Simulation summary

crystal	symmetry	case	method	remark	result
gaseous SH(NEtMe)	-	name: (ethylmethylamido)hydridosulfur	binary-encounter-Bethe (BEB) theory on Hartree-Fock orbitals with an ωB97M-V threshold	this method missed its lab check	maximum total electron-impact ionization cross section 14.2 Å²
the reaction HCHO* → CH2* + O* on Ru(0001) precovered with 1.9 chd per nm²	-	1.59 nm² cell, chd: 1,3-cyclohexadiene	r2SCAN+rVV10//rev-vdW-DF2	the same calculation in rev-vdW-DF2 missed its lab check on clean surfaces' barriers; any barrier to entering the layer is left out	TS energy vs. gas-phase reactant -0.63 eV
fluorinated m-HfO<sub>2</sub>(-111) slab with F coverage of 18.3 nm⁻²	-	one impact of a neutral 50 eV Ar atom, normal incidence, aimed 0.1 Å from the highest Hf atom, on a line passing 0.54 Å from an F 1.8 Å above the top and 0.10 Å from an Hf at the top, slab at 0 K, at the moment of greatest force on the projectile	RPBE on r2SCAN geometries	not checked against measurements; one trajectory, not a mean	potential energy change ΔE<sub>pot</sub> from the resting slab and far-off projectile 17.16 eV
OH-functionalized amorphous SiO<sub>2</sub> (4.1 groups/nm²)	-	reaction O-H* + SiMe4 → O-SiMe3* + CH4 (first ligand exchange), cell area 1.45 nm²	transition-state theory on rev-vdW-DF2//r2SCAN+rVV10	r2SCAN+rVV10 missed its lab check on barriers; one patch of a glass that a learned potential made; the reference surface relaxed to a lower form	lg(r/s⁻¹) per vacant site for reaction from the gas phase at 100 °C and 1 Torr -9.7; lg(r/s⁻¹) per vacant site for reaction from the gas phase at 200 °C and 1 Torr -7.3; lg(r/s⁻¹) per vacant site for reaction from the gas phase at 300 °C and 1 Torr -5.6; lg(r/s⁻¹) per vacant site for reaction from the gas phase at 400 °C and 1 Torr -4.5; log10 of the rate constant (s⁻¹) for reaction from the adsorbed state at 100 °C -5.1; log10 of the rate constant (s⁻¹) for reaction from the adsorbed state at 200 °C -1.2
polar Pca2₁ phase of Hf<sub>0.5</sub>Zr<sub>0.5</sub>O<sub>2</sub> with 6.25 cat.% Ba and compensating vacancies on 3.12% of O sites	-	(111) film, 0% biaxial strain, Hf<sub>15</sub>Zr<sub>15</sub>Ba<sub>2</sub>O<sub>62</sub> SQS cell, single domain, axis 1 = long axis, axis 3 ∥ P (fluorite reference)	PBEsol	not checked against measurements	clamped-film piezoelectric coefficient d<sub>33</sub>,f along the film normal -4.71 pm/V
the reaction Rh(hfac)(CO)2* → Rh(hfac)(CO)* + CO* on Rh(211) precovered with 11.2 B per nm²	-	1.78 nm² cell, hfac: hexafluoroacetylacetonate	r2SCAN+rVV10//rev-vdW-DF2	the same calculation in rev-vdW-DF2 missed its lab check on clean surfaces' barriers; the slab's lower magnetic state isn't used	intrinsic activation energy of the surface step, from the adsorbed reactant 0.16 eV; TS energy vs. gas-phase reactant -3.80 eV
rutile tin dioxide	P4<sub>2</sub>/mnm	substitutional Fe impurity at the Sn site (Fe<sub>Sn</sub>), spin magnetic moments of 4 and 5 μB in charge states 0 and -1, respectively	HSE06 + one-dimensional multiphonon theory	other routes probably dominate; such values missed their lab check badly, and real capture can be far faster	direct NMP electron capture cross section, 300 K, charge state 0 1.8e-20 cm²; direct NMP electron capture cross section, 150 K, charge state 0 1.3e-20 cm²; direct NMP electron capture cross section, 450 K, charge state 0 2.8e-20 cm²; direct multiphonon rate coefficient for electron capture at T = 300 K into the defect with initial charge q = 0 4.3e-13 cm³/s; local Arrhenius activation energy of the electron-capture cross-section σ<sub>n</sub> at about 300 K, trap charge 0 before capture 0.03 eV
a bilayer of HfSSe (S-Hf-Se from the bottom) on HfSe2 in AbC BcA stacking	-	sites lettered from the bottom, anions in capitals, strained to a common lattice	optB86b-vdW	not checked against measurements; sensitive to the choice of valence shells	total energy referenced to the AbC AbC stacking order 27.30 meV per unit cell; interlayer distance between facing atomic planes 3.147 Å
zinc-blende GeSi	-	Au interstitial (Au<sub>i</sub>), ordered structure, +1 charge state	HSE06	-	Au–Si distance to the 3 nearest Si neighbors 2.45 Å; Au–Ge distance to the 3 nearest Ge neighbors 2.54 Å
Ga vacancy near the interface between Al<sub>2</sub>O<sub>3</sub> and Ga-terminated GaAs(001)	-	depth 6.1 Å into GaAs from interface 1 (top cation-terminated GaAs(001)/Al<sub>2</sub>O<sub>3</sub> interface), bonded to 4 As	HSE06	one site in one model; a metastable level; the defect moves or rebonds away from this site; not converged with the cell's size; this method missed its lab check	thermodynamic charge transition level ε(+1/0) referenced to the GaAs valence band maximum 0.94 eV; conduction band minimum of GaAs minus the (+1/0) charge transition level 0.31 eV; E(+1/0) − E<sub>V</sub>, with E<sub>V</sub> of amorphous Al<sub>2</sub>O<sub>3</sub> 3.67 eV; trap depth below the conduction band of amorphous Al<sub>2</sub>O<sub>3</sub>, +1/0 transition 1.76 eV
ruthenium aluminide (RuAl)	Pm-3m	substitutional Sc impurity at the Al site (Sc<sub>Al</sub>)	optB86b-vdW on r2SCAN geometries	not checked against measurements	heat of solution of scandium (references: bulk Sc and bulk Al) 0.20 eV
individual Co adatom on Ti(0001) at +3% (tensile) in-plane biaxial strain	-	-	PBEsol	not checked against measurements; the adatom is metastable, as it's lower once it enters or rearranges the surface; functionals disagree on its spin	activation energy for adatom hopping along the easiest direction 0.291 eV
a-In-Zn-O (cation ratio In:Zn = 1:3)	-	H on metal at an O vacancy holding one H (charge -1; with two electrons trapped on metals)	HSE06 on r2SCAN geometries	such values missed their lab check, which had only other elements; a learned potential made the glass; most sites may ionize in a larger cell; some sites aren't minima in HSE06; some sites include a lasting rearrangement of the glass; most sites are probably less stable than at charge +1	average absolute value of C_Q(²H) across 27 sites 0.065 MHz; smallest absolute ²H quadrupole coupling constant C_Q among 27 sites 0.032 MHz; maximum magnitude of the ²H quadrupolar coupling constant C_Q over 27 sites 0.095 MHz; 1σ dispersion in the magnitude of C_Q (e²qQ/h) for ²H over 27 sites 0.014 MHz; site-averaged ²H quadrupolar coupling magnitude abs(C_Q) over 7 sites bonded to 1 In and 1 Zn 0.067 MHz; mean abs(C_Q) of ²H over 15 sites coordinated by 2 Zn 0.063 MHz
cubic rocksalt (B1) ZnO with sodium and scandium substituting 25% and 25% of the cations, respectively	-	fully relaxed Zn<sub>24</sub>Na<sub>12</sub>Sc<sub>12</sub>O<sub>48</sub> supercell, one special quasi-random structure	r2SCAN+rVV10	the same calculation in HSE06 missed its lab check	calculated electronic band gap (counting any defect levels) 2.91 eV
wurtzite gallium nitride	-	Ga vacancy paired with a substitutional Mn impurity at the Ga site (V<sub>Ga</sub>–Mn<sub>Ga</sub>), charge +2, spin 5/2, about Cs symmetry, nucleus: Ga with 4 N at 1.93 to 1.95 Å, 6.11 Å from the atom with the most spin, mean of 2 alike	DD-PBE0 on HSE06 geometries	a state with opposed spins is lower; the ground state is unsure; the isotropic part lacks core polarization	⁶⁹Ga isotropic hyperfine coupling -19.6 MHz; ⁶⁹Ga anisotropic hyperfine parameter b (A∥ = a + 2b) -0.25 MHz
amorphous Ta<sub>2</sub>O<sub>5</sub> surface with OH at an areal density of 4.7 nm⁻²	-	C atom (in C4H14N2OZr; bonded to 3 H and N; one of 4 alike) of the adsorbed product of the step O-Zr(NMe2)3* + H2O → O-Zr(NMe2)2(OH)* + HNMe2 (earlier: Zr(NMe2)4 binds at O-H and loses NMe2 as HNMe2), adsorption density 0.79 nm⁻²	PBEsol ΔSCF on r2SCAN+rVV10 geometries	not checked against measurements; one small patch, and a learned potential made the glass; the surface is metastable, as it has a lower form; one NMe2 had taken a further hydrogen beforehand, which the equation doesn't show; the product may have lower forms	C 1s core-level binding-energy shift relative to C bonded to 3 H and N in gaseous Zr(NMe2)4, averaged over 8 such atoms -0.35 eV
monoclinic ZrO2	P21/c	Ca on Zr's site next to Cl on O's site, charge -1, on the O site with 3 Zr at 2.05 to 2.16 Å, atom: Ca with 6 O at 2.21 to 2.44 Å and 1 Cl at 2.66 Å, part of the defect	r2SCAN ΔSCF	such values missed their lab check, which had only other elements	Ca 2p XPS chemical shift vs. Ca on the Zr site (q = -2) 0.50 eV; Ca 2p initial-state CLS vs. Ca_Zr (q = -2) 0.55 eV; final-state component of the Ca 2p CLS (vs. Ca_Zr with q = -2) -0.05 eV
NH<sub>2</sub>/H-terminated Si(100)-(2×1) (one of each per dimer, all NH<sub>2</sub> on the same side of the dimer row)	-	band of the wag of NH2 bonded to Si (4 modes per cell), 1.2 nm² surface cell	PBEsol	not checked against measurements	absolute IR intensity A per cell (E-field perpendicular to the surface) 190 km/mol
bare (100)-oriented copper surface	-	N atom (in C2H6N; bonded to 2 C, and to 2 Cu of the surface) of reacted Sn(NMe2)4 (split into C6H18N3Sn (on Cu) and C2H6N (on Cu)), adsorption density 0.99 nm⁻²	PBEsol ΔSCF on r2SCAN+rVV10 geometries	not checked against measurements; other products may be lower	N 1s BE shift vs. N bonded to 2 C and Sn in Sn(NMe2)4(g) (WF of adsorbate-free surface added) -0.96 eV
interstitial H near the interface of HfSiO4 on Si(001)	-	0.2 Å into the amorphous HfSiO4 from interface 1, the upper (001) face of Si against HfSiO4, bonded to 1 Si at charge +1, bonded to 1 Si at charge -1, Fermi level at the VBM of Si, against H2 molecules	HISS	one site in one model; not converged with the cell's size; not checked against measurements	defect formation energy in charge state +1 -1.22 eV
non-crystalline In–Ga–Zn oxide with [In]:[Ga]:[Zn] = 3:1:1	-	O atom (neighbours Zn at 1.84 Å (which has 4 O), In at 2.01 Å (5 O), In at 2.06 Å (5 O); 2.86 Å from the defect) at an O vacancy holding one H (charge +1; as H on metal; the missing O was bonded to 2 In, 1 Ga and 1 Zn; nearest metals Ga at 1.8 Å, Zn at 2.3 Å, In at 2.6 Å, In at 2.9 Å and In at 3.1 Å)	r2SCAN	not checked against measurements; a learned potential made the glass; without the cell's charged background, about 0.2 eV higher per unit of positive charge; with the core hole its sign may differ	initial-state oxygen 1s core-electron binding energy minus its mean value in the film without defects -0.19 eV; change in the atom's initial-state O 1s binding energy on introducing the defect 0.40 eV
regular Si-N bond near the interface of nitrided SiO<sub>2</sub> on Si(001)	-	1.5 Å into the amorphous SiO2 from interface 1, total charge 0, reaction: Si-N + HCl → Si-Cl + H-N	HSE06 + transition-state theory with a kT/h prefactor	one path at one site in one model; may include a change elsewhere in the stack; not checked against measurements	log10 k<sub>f</sub> (k<sub>f</sub> in s⁻¹, ZPE-corrected) at 125 °C -21.9; log10 k<sub>f</sub> (k<sub>f</sub> in s⁻¹, ZPE-corrected) at 400 °C -7.5; log10 of the ZPE-corrected reverse rate constant in s⁻¹ at 125 °C -15.1; log10 of the ZPE-corrected reverse rate constant in s⁻¹ at 400 °C -3.4
S replacing Si at the (211) twin in C11b-structured MoSi<sub>2</sub>	-	Γ = 1/0.85 atoms/nm²	RPBE	not checked against measurements	ΔE<sub>seg</sub> for the lowest-energy segregation site, bulk MoSi<sub>2</sub> substitutional reference (negative = attractive) -1.00 eV
ZrSiO4	I41/amd	F on O's site next to F on O's site, charge +1, spin 1/2, about C2 symmetry, nucleus: F with 1 Si at 1.66 Å and 2 Zr at 2.32 to 2.51 Å, part of the defect, 2.32 Å from the atom with the most spin, mean of 2 alike	PBEsol on HSE06 geometries	this charge is never the stable one	∫(ρ↑ − ρ↓) dV over the atom's Voronoi cell 0.035 electrons